Simulation summary

Calculations on KBiV₂O₆ [#99] with PBE+U yield a maximum site-projected spin moment of 1.030 μB. With GW (G₀W₀@PBE), we obtain for SrTiO3 [R3m] (on the lattice of BaTiO3) a calculated direct band gap of 5.201 eV. Experiment gives unstrained SrTiO3 (Pm-3m) a smallest direct gap of 3.74 eV (photoelectrolysis quantum efficiency).